Calculated properties

Task: estimate the TM result for NaLiTa2S4 (space group P-3m1, #164).
Answer: formation energy -1.35 eV atom⁻¹

Task: estimate the PET-OMat-S (machine-learned potential) result for AuPd2CoSn2 (space group P3m1, #156).
Answer: formation energy -0.22 eV atom⁻¹

Task: estimate the r2SCAN+rVV10 result for Mo2HfSe6 (space group C2/m, #12).
Answer: ⟨d⟩ from the Hf site to its 6 NNs 2.628 Å

Q: What does r2SCAN+D3(BJ) give for HfTiS4 (space group C2/m, #12)?
A: The direction-averaged hole mass mh (harmonic mean) is 0.648 m_0.

Q: What does HSE06 give for Ta2CrZn (space group P4/mmm, #123)?
A: The lowest zone-center optical phonon frequency (negative if imaginary) is 96.72 cm⁻¹.

Task: estimate the MACE-MPA-0 (machine-learned potential) result for Zr2TiPt4Si4 (space group Immm, #71) (ε_[010] = +2.4%, uniaxial).
Answer: cell volume per atom 16.3 Å3/atom

Q: What does HISS give for BeCu2SiS4 (space group I-4, #82) (remark: doubtful: it includes the strain energy of another functional's geometry)?
A: The energy relative to the I-42m ordering is -40.86 meV per atom.

Task: estimate the PET-OMat-S (machine-learned potential) result for In2Al5P3Sb4 (space group R3m, #160).
Answer: cell volume per atom 27.6 Å3/atom

Q: What does OFR2 give for CsRbPdC2 (space group P3m1, #156)?
A: The calculated direct gap Eg,dir is 1.635 eV.

Q: What does rev-vdW-DF2 give for BiSeBr (space group P63mc)?
A: The cell volume per atom is 31.7 Å3/atom.

Task: estimate the OFR2 result for WTa2Al8 (space group C2/m, #12) (ε_[001] = -3%, uniaxial).
Answer: calculated band-gap energy 0.00 eV

Q: What does r2SCAN+D3(BJ) give for Li3GaN2 (space group Ia-3)?
A: The calculated direct gap Eg,dir is 3.072 eV.
Experiment gives Li3GaN2 (Ia-3) a band gap of 4.15 eV (cubic).